HSE06@PBE run on (11-20)-oriented B2NP surface (R3m, no. 160), 8.7 Å film finished: calculated band gap = 1.11 eV
revPBE+D3(BJ) run on (100)-oriented MgAg3 surface (I4/mmm, no. 139), 8.1 Å film finished: calculated band gap = 0.00 eV